Computed values

CCSD(T)//ωB97X-D3(BJ) gives dissociative electron ionization of gaseous Ru(allyl) to the allyl cation, a neutral ruthenium atom and 2 electrons (remark: not checked against measurements; some of this molecule's thresholds have a large triples correction; an atom's spin-orbit lowering may be too small) a thermodynamic threshold energy at 0 K of 10.91 eV.

PBE0-D3(BJ)//ωB97X-D3(BJ) gives H⁻ production by DEA to gas-phase CF$_{3}$CH$_{2}$CH$_{3}$ with CH$_{3}$CHCF$_{3}$ as the neutral fragment (parent molecule: 1,1,1-trifluoropropane) (remark: not checked against measurements) a thermodynamic threshold energy at 0 K of 3.52 eV.